DFT (r2SCAN) run on Ba2P2O7 [Pnma] finished: mean Bader basin volume (Ba) = 24.3 Å³, mean Bader basin volume (P) = 2.9 Å³, mean Bader basin volume (O) = 16.9 Å³
DFT (r2SCAN) run on Au2PdZn [No. 123] finished: bulk modulus = 158 GPa